First-principles data

Compound; Space group; System; Functional; E_ads(H) from r2SCAN [eV]; E_ads(S) from r2SCAN [eV]; r2SCAN-calculated ΔΔE_ads(H − S) [eV]
Ru2Pt3; I4/mmm, #139; (105) slab, slab: large; r2SCAN meta-GGA; -0.71; -2.66; 1.95